First-principles data

With rev-vdW-DF2//r2SCAN+rVV10, we obtain for the reaction Mo(MeCp)(CO)2(NO) → Mo(MeCp)(CO)(NO)* + CO (Mo(MeCp)(CO)2(NO) = dicarbonyl(methylcyclopentadienyl)(nitrosyl)molybdenum) on amorphous WO3 with 4.1 OH/nm² (model of the native oxide on W) (1.46 nm² supercell) (remark: not checked against measurements; one patch of a glass that a learned potential made) a reaction energy (from the separated reactants to the adsorbed products) of 0.29 eV, a reaction energy (from the separated reactants to the separated products) of 0.43 eV and a desorption energy of the gaseous product of 0.15 eV.